Simulation summary

- θ-Al2O3 in C2/m, point defect Va_{Al}, charge -2, spin 1/2, on the Al site with 4 O at a mean 1.77 Å, about Cs symmetry, nucleus: Al with 4 O at 1.75 to 1.80 Å, 3.13 Å from the atom with the most spin, mean of 2 alike: PBEsol on HSE06 geometries (remark: the isotropic part lacks core polarization) ²⁷Al Fermi contact coupling A_iso -1.45 MHz, axial part b of the aluminum-27 hyperfine interaction (A∥ = A_iso + 2b) 0.49 MHz
- AlN, point defect C_{N}, charge 0, spin 1/2, about Cs symmetry, nucleus: Al with 4 N at 1.89 to 1.91 Å, 2.98 Å from the atom with the most spin: PBEsol on HSE06 geometries (remark: the isotropic part lacks core polarization) ²⁷Al Fermi contact coupling A_iso 6.24 MHz, axial part b of the aluminum-27 hyperfine interaction (A∥ = A_iso + 2b) 0.43 MHz